First-principles data

We ran r2SCAN meta-GGA on monocalcium aluminate (space group P2$_1$) and found that its magnetic moment is 0.00 Bohr magnetons per atom. We ran r2SCAN+rVV10 on a Li$_3$IrIn$_4$(114) slab (space group I4/mmm) and found that its workfunction is 3.64 eV. We ran r2SCAN meta-GGA on Cu4FeGe2S7 (space group C2) and found that its magnetic moment is 0.00 Bohr magnetons per atom. We ran r2SCAN+rVV10 on Sn$_3$GeTe$_4$ (space group R3m) and found that its atomic volume is 31.2 Å3/atom. We ran r2SCAN meta-GGA on Be2C (space group Fm-3m) and found that its heat of formation is -0.29 eV atom⁻¹. As measured, it has a formation enthalpy of -117.2 kJ/mol (298 K). We ran r2SCAN+rVV10 on BiSb$_3$S$_6$ (space group P2$_1$/m) and found that its atomic volume is 25.0 Å3/atom. We ran r2SCAN meta-GGA on a Th$_2$In(112) slab (space group I4/mcm) and found that its workfunction is 3.41 eV. When CuNbO3 (space group C2/m) is calculated with HSE06 hybrid DFT, the BTE-calculated κ$_{latt}$ in the direction of easiest heat flow at room temperature (DFT-HSE06) is 4.27 W/m·K.